Computed values

OH-terminated α-cristobalite SiO2(101) with 4.9 single Si-OH groups per nm², band of the O-C stretch of CH2 bonded to C and O (mixed with the skeletal bend at CH2 bonded to C and O; rock of CH2 bonded to C and O; the lower in wavenumber of 2 such; one mode per cell) at the reacting site after the step O-HfCl3* + glycol → O-HfCl2(OCH2CH2OH)* + HCl (earlier: HfCl4 binds at O-H and loses Cl as HCl), in-plane cell area of 1.6 nm²
functional: r²SCAN+rVV10
remark: such values missed their lab check in r2SCAN+rVV10; the product may have lower forms
harmonic frequency ω: 1024 1/cm